crystal	symmetry	theory	shear modulus [GPa]	Young modulus [GPa]
CrZr2O6	P-1	r2SCAN+U+rVV10	116	300
radium calcium oxide (Ra3CaO4)	C2/m, monoclinic	r2SCAN meta-GGA	34	86
GeSiSe3	C2/m, monoclinic	r2SCAN+D4	16	38
CaScBi	I4/mmm	r2SCAN meta-GGA	31	76
thulium rhodium silicide (TmRh6Si4)	P-6m2, hexagonal	r2SCAN meta-GGA	98	256
terbium vanadium oxide (TbVO4)	I41/a, tetragonal	r2SCAN meta-GGA	65	173
cadmium molybdenum selenide (Cd31MoSe32)	Pm-3m, cubic	r2SCAN meta-GGA	33	84
lanthanum titanium antimonide (LaTiSb3)	Pbcm, orthorhombic	r2SCAN+rVV10	41	104
calcite-type ScBO3	R-3c, rhombohedral	r2SCAN+rVV10	87	225
Ca4Cd3Pb	Im-3m	r2SCAN+rVV10	29	70
bismuth tantalum oxide (BiTa3O9)	P21/m, monoclinic	r2SCAN meta-GGA	83	202
lithium nickel germanide (LiNi4Ge2)	P42/mnm, tetragonal	r2SCAN meta-GGA	51	138
Y4Sb3Se	R-3m, rhombohedral	r2SCAN meta-GGA	42	105
LiGeSbSe3	P3m1, trigonal	r2SCAN+rVV10	25	64
Zr4BN3	Pm-3m, cubic	DFT (PBEsol)	158	390
Gd-Pt-Zn compound GdPt2Zn3	P6/mmm, hexagonal	r2SCAN meta-GGA	53	141